r²SCAN predicts that silica (SiO2) (#59) has a hole mass (along a) of 1.0 m_e and a hole mass (along b) of 34 m_e.

r²SCAN+U predicts that 4H-strontium manganite has a hole mass (in the ab plane) of 1.4 m_e and a hole mass (along c) of 2.7 m_e.